Simulation summary

diamond cubic Si (Fd-3m), Ga on Si's site next to interstitial Fe, charge +1, spin 2, about Cs symmetry | PBEsol on HSE06 geometries | N↑ − N↓ summed over all Fe atoms 2.37 electrons | N↑ − N↓ summed over all Ga atoms 0.10 electrons | N↑ − N↓ summed over all Si atoms 1.53 electrons
wurtzite gallium nitride, iron–vacancy complex (FeGa–VN), +2 charge state, spin-2, near-Cs symmetry | r2SCAN on HSE06 geometries | N↑ − N↓ summed over all Fe atoms 3.67 electrons | N↑ − N↓ summed over all Ga atoms -0.09 electrons | N↑ − N↓ summed over all N atoms 0.42 electrons
anatase titanium dioxide, iron substitutional on titanium (FeTi), +2 charge state, spin-2, near-Cs symmetry | PBEsol on HSE06 geometries (remark: a lower, rearranged state exists) | N↑ − N↓ summed over all Fe atoms 2.21 electrons | N↑ − N↓ summed over all O atoms 1.76 electrons | N↑ − N↓ summed over all Ti atoms 0.03 electrons